First-principles data

GaInCd$_4$As$_2$S$_4$ in Cm by DD-RSH-CAM with spin-orbit coupling -> calculated E$_g$^dir − E$_g$ (DD-RSH-CAM) 0.00 eV
MoSi$_2$N$_4$ in R3m by DD-RSH-CAM with spin-orbit coupling -> calculated E$_g$^dir − E$_g$ (DD-RSH-CAM) 0.17 eV
Sn$_3$Ga$_8$Te$_{17}$ in P4 by DD-RSH-CAM with spin-orbit coupling -> calculated E$_g$^dir − E$_g$ (DD-RSH-CAM) 0.00 eV
Zn3Te2S in Cmc21 by DD-RSH-CAM with spin-orbit coupling -> calculated E$_g$^dir − E$_g$ (DD-RSH-CAM) 0.00 eV
BeZnS$_2$ in I-42d by DD-RSH-CAM with spin-orbit coupling -> calculated E$_g$^dir − E$_g$ (DD-RSH-CAM) 0.00 eV
magnesium germanium phosphide in P-4m2 by DD-RSH-CAM with spin-orbit coupling -> calculated E$_g$^dir − E$_g$ (DD-RSH-CAM) 0.00 eV
Zn3MoN4 in Pmn21 by DD-RSH-CAM with spin-orbit coupling -> calculated E$_g$^dir − E$_g$ (DD-RSH-CAM) 0.24 eV
BeMgTe$_2$ in I-42d by DD-RSH-CAM with spin-orbit coupling -> calculated E$_g$^dir − E$_g$ (DD-RSH-CAM) 0.00 eV
ZrV2O7 in Pa-3 by DD-RSH-CAM with spin-orbit coupling -> calculated E$_g$^dir − E$_g$ (DD-RSH-CAM) 0.02 eV
AlCdSbTe in Pmn2$_1$ by DD-RSH-CAM with spin-orbit coupling -> calculated E$_g$^dir − E$_g$ (DD-RSH-CAM) 0.00 eV
GaBO3 in P21 by DD-RSH-CAM with spin-orbit coupling -> calculated E$_g$^dir − E$_g$ (DD-RSH-CAM) 0.10 eV
In$_2$Se$_2$S in P6$_1$ by DD-RSH-CAM with spin-orbit coupling -> calculated E$_g$^dir − E$_g$ (DD-RSH-CAM) 0.06 eV
Lu2O2Se in P-3m1 by DD-RSH-CAM with spin-orbit coupling -> calculated E$_g$^dir − E$_g$ (DD-RSH-CAM) 0.09 eV
SnRb$_2$Te$_4$ in C2/m by DD-RSH-CAM with spin-orbit coupling -> calculated E$_g$^dir − E$_g$ (DD-RSH-CAM) 0.05 eV
2H-molybdenum diselenide by DD-RSH-CAM with spin-orbit coupling -> calculated E$_g$^dir − E$_g$ (DD-RSH-CAM) 0.36 eV
YBiGaAlO6 in P21 by DD-RSH-CAM with spin-orbit coupling -> calculated E$_g$^dir − E$_g$ (DD-RSH-CAM) 0.09 eV
LiAgAl2Te4 in I-4 by DD-RSH-CAM with spin-orbit coupling -> calculated E$_g$^dir − E$_g$ (DD-RSH-CAM) 0.00 eV
Cu$_2$B$_2$SeS$_3$ in C2 by DD-RSH-CAM with spin-orbit coupling -> calculated E$_g$^dir − E$_g$ (DD-RSH-CAM) 0.00 eV
Be$_2$CuBS$_4$ in Pnma by DD-RSH-CAM with spin-orbit coupling -> calculated E$_g$^dir − E$_g$ (DD-RSH-CAM) 0.19 eV
Be5GeAs2Se4 in P-4m2 by DD-RSH-CAM with spin-orbit coupling -> calculated E$_g$^dir − E$_g$ (DD-RSH-CAM) 0.06 eV
Ti$_3$Al$_2$O$_9$ in C2/c by DD-RSH-CAM -> calculated E$_g$^dir − E$_g$ (DD-RSH-CAM) 0.32 eV
PaSr$_2$P$_3$ in C2/m by DD-RSH-CAM with spin-orbit coupling -> calculated E$_g$^dir − E$_g$ (DD-RSH-CAM) 0.16 eV
hafnium germanate in I4$_1$/a by DD-RSH-CAM with spin-orbit coupling -> calculated E$_g$^dir − E$_g$ (DD-RSH-CAM) 0.05 eV
BeSiAs$_2$ in P-42c by DD-RSH-CAM with spin-orbit coupling -> calculated E$_g$^dir − E$_g$ (DD-RSH-CAM) 0.00 eV
Ag2CuPO4 in P1 by DD-RSH-CAM with spin-orbit coupling -> calculated E$_g$^dir − E$_g$ (DD-RSH-CAM) 0.56 eV
monoclinic bismuth titanate by DD-RSH-CAM with spin-orbit coupling -> calculated E$_g$^dir − E$_g$ (DD-RSH-CAM) 0.24 eV
Ga$_3$AsS$_3$ in Pmn2$_1$ by DD-RSH-CAM with spin-orbit coupling -> calculated E$_g$^dir − E$_g$ (DD-RSH-CAM) 0.00 eV
Y$_4$Ba$_3$O$_9$ in R3 by DD-RSH-CAM with spin-orbit coupling -> calculated E$_g$^dir − E$_g$ (DD-RSH-CAM) 0.00 eV
SrMgO2 in Pnma by DD-RSH-CAM with spin-orbit coupling -> calculated E$_g$^dir − E$_g$ (DD-RSH-CAM) 0.00 eV
Li2ZnAl2(CN2)5 in C222 by DD-RSH-CAM with spin-orbit coupling -> calculated E$_g$^dir − E$_g$ (DD-RSH-CAM) 0.00 eV
NH$_4$In$_4$IBr$_4$ in Cm by DD-RSH-CAM with spin-orbit coupling -> calculated E$_g$^dir − E$_g$ (DD-RSH-CAM) 0.07 eV
Bi4As4O11S in P1 by DD-RSH-CAM with spin-orbit coupling -> calculated E$_g$^dir − E$_g$ (DD-RSH-CAM) 0.05 eV